Computed values

PET-MAD-S 1.6 (machine-learned potential) run on SrMg2PbGe [I4mm] finished: formation energy from the elements = -0.5 eV per atom
rSCAN run on Pt7Sb [Fm-3m] (remark: doubtful: it includes the strain energy of another functional's geometry) finished: formation energy from the elements = -0.1 eV per atom
vdW-DF-cx run on ZrWSe4 [P2/m] finished: near-Fermi-level density of states (DOS, window half-width ≈ 0.2 eV) = 0.559 states/eV per atom
vdW-DF3-opt1 run on Ta2Re2S7Te [P3m1] finished: formation energy from the elements = -0.8 eV per atom